Calculated properties

| Compound | Space group | System | Method | Remark | Result |
|---|---|---|---|---|---|
| Zn2PN3 | Cmce | - | DFT (PBEsol) | - | atomic volume 10.0 Å^3/atom |
| Ta₂As₂P | Cm | - | rMS-RPBEl | doubtful: it includes the strain energy of another functional's geometry | enthalpy of formation -0.41 eV atom⁻¹ |
| Hf₄Mo | R-3m | - | DFT (PBEsol) | - | C33 243.3 GPa; C44 39.75 GPa; VRH Poisson's ratio 0.327; v_L (polycrystal) 3.812 km s⁻¹; transverse wave speed c_T in a polycrystalline solid 1.935 km s⁻¹; Debye temperature from elastic wave velocities 237.9 K |
| V₄NO | I4₁md | using the Ti₄NO cell parameters | PBEsol+DMFT | - | largest long-lived d-shell local moment in the paramagnetic state 0.422 μB; largest instantaneous d-shell moment m_inst 1.953 μB; effective mass enhancement 1.539 |